A neutral N vacancy (next to 3 Hf and 3 Zr) in Hf3ZrC3N in Cm (48-atom cell) was studied in DFT (PBEsol) (remark: doubtful: it relaxed to a cell whose proportions differ from the given one's by over 8%), where its electronic DOS in a window of about ±0.4 eV centered on the Fermi energy equals 0.168 states/eV per atom.
Within GAM, Sr2ScZrO6 in P21/c, #14 is found to have an electronic DOS in a window of about ±0.4 eV centered on the Fermi energy of 0.912 states/eV per atom.
La2CoIn in Cmcm, #63 was studied in DFT (r2SCAN), where its electronic DOS in a window of about ±0.4 eV centered on the Fermi energy equals 0.717 states/eV per atom.
Within OFR2, a neutral V_N center (site 2 of 3) in Ti8C3N4 in C2/m, #12 (periodic cell with 30 atoms) is found to have an electronic DOS in a window of about ±0.4 eV centered on the Fermi energy of 0.496 states/eV per atom.